Calculated properties

Q: What does HSE06 give for O interstitial near the interface of SiO2 on the (0001) and (000-1) faces of 4H-SiC, model 3 (0.7 Å into the amorphous SiO2 from interface 1, the Si face, (0001), of 4H-SiC against SiO2, bonded to 1 C + 1 Si at charge +2, bonded to 2 Si at charge -2) (remark: one site in one model; a metastable level; this method missed its lab check)?
A: The optical transition level for charge +2 → +1 above EV of 4H-SiC is 1.74 eV, the reorganisation energy released in charge state +1 after vertical charge transition from +2 is 1.12 eV and the mass-weighted atomic displacement on charge capture or emission, ΔQ (+2/+1) is 2.7 amu^½ Å.

Q: What does HSE06 give for a Si vacancy near the interface of Al2O3 on 4H-SiC(0001) (0.8 Å into the 4H-SiC from interface 1, the Si face, (0001), of 4H-SiC against Al2O3, at a site bonded to 3 C + 1 O) (remark: one site in one model; a metastable level; the defect moves or rebonds away from this site; includes a wider rearrangement of the stack; not converged with the cell's size; this method missed its lab check; includes rebonding)?
A: The optical transition level for charge -2 → -3 above EV of 4H-SiC is 3.07 eV, the reorganisation energy released in charge state -3 after vertical charge transition from -2 is 2.32 eV and the mass-weighted atomic displacement on charge capture or emission, ΔQ (-2/-3) is 15.5 amu^½ Å.